Compound & Space group & Case & Functional & Result \\
\hline
TlBiF₆ & R3̄ & - & r2SCAN meta-GGA & direction-averaged hole mass mh (harmonic mean) 3.273 m0 \\
In₄Al₃Sb₇ & R3m & (0001) plane strained biaxially by +3% & r2SCAN meta-GGA & energy difference ΔE with respect to the unstrained lattice 17.97 meV atom⁻¹; mean in-plane stress (negative in compression) 2.801 GPa \\